DFT results

TASK predicts that V_O + 2 H near the a-Al$_{2}$O$_{3}$/a-SiO$_{2}$ interface (2.6 Å from interface 1 on the amorphous Al$_{2}$O$_{3}$ side) (remark: one site in one model; a metastable level in HSE06; the passivant doesn't stay bonded at the defect; an unsure charge correction; the same calculation in HSE06 missed its lab check) has a thermodynamic transition level ε(+4/+3) relative to the valence band maximum of amorphous Al$_{2}$O$_{3}$ of 2.86 eV.